| Crystal | Symmetry | Case | Functional | Remark | Result |
|---|---|---|---|---|---|
| titanium(IV) oxide-II | Pbcn, no. 60 | (001)-plane biaxial strain: -0.5% | PET-OMAD-S (machine-learned potential) | - | total energy per atom referenced to zero strain 0.571 meV per atom; half-trace of the in-plane stress tensor (compression negative) -1.794 GPa |
| Hf2ZrTiO8 | C222, no. 21 | (001)-plane biaxial strain: +1.2% | r²SCAN+D3(BJ) | - | total energy per atom referenced to zero strain 2.326 meV per atom; half-trace of the in-plane stress tensor (compression negative) 2.317 GPa |
| ordered Ta1.5Nb0.5O5 | Pm, no. 6 | (010)-plane biaxial strain: -2.4% | SevenNet-l3i5 (machine-learned potential) | - | total energy per atom referenced to zero strain 29.19 meV per atom; half-trace of the in-plane stress tensor (compression negative) -13.69 GPa |
| HfOsSi | P-62m, no. 189 | -1.2% [11-20] uniaxial strain | PBEsol | - | total energy per atom referenced to zero strain 2.295 meV per atom; uniaxial stress σ (positive in tension) -3.939 GPa |
| ordered Hf0.25Zr0.75C | C2/m, no. 12 | (010)-plane biaxial strain: -1.5% | SevenNet-l3i5 (machine-learned potential) | - | total energy per atom referenced to zero strain 8.986 meV per atom; half-trace of the in-plane stress tensor (compression negative) -7.538 GPa |
| LaF3 (lanthanum(III) fluoride) | Pnma, no. 62 | -0.5% [100] uniaxial strain | PBE | - | total energy per atom referenced to zero strain 0.093 meV per atom; uniaxial stress σ (positive in tension) -0.460 GPa |
| Ge9Si5 | R3m | -0.8% biaxial strain in the (0001) plane | PBEsol | - | total energy per atom referenced to zero strain 1.673 meV per atom; half-trace of the in-plane stress tensor (compression negative) -1.516 GPa |
| GaAs (gallium monoarsenide) | - | +4.5% strain along the [110] axis, no transverse cell relaxation | MACE-MPA-0 (machine-learned potential) | - | total energy per atom referenced to zero strain 15.37 meV per atom; uniaxial stress σ (positive in tension) 4.331 GPa |
| In2GaAlO6 | Cm, no. 8 | shear strain of +2.25% between the [100] and [010] directions | PBEsol | - | total energy per atom referenced to zero strain 1.199 meV per atom; shearing stress (τ) 1.405 GPa |
| YAlO3 | R-3 | +1% biaxial strain in the (0001) plane | vdW-DF-cx | doubtful: it includes the strain energy of another functional's geometry | total energy per atom referenced to zero strain -1.004 meV per atom |
| GaSe (gallium monoselenide) | - | two-dimensional (2D) nanosheet, in-plane strain: +0.8%, biaxial | MACE-MPA-0 (machine-learned potential) | - | total energy per atom referenced to zero strain 1.110 meV per atom; avg. in-plane σ2D (tension > 0) 0.693 N/m |
| ordered Mg0.25Cd0.75S | Amm2, no. 38 | -1.5% [001] uniaxial strain | PET-OMat-S (machine-learned potential) | - | total energy per atom referenced to zero strain 0.493 meV per atom; uniaxial stress σ (positive in tension) -0.411 GPa |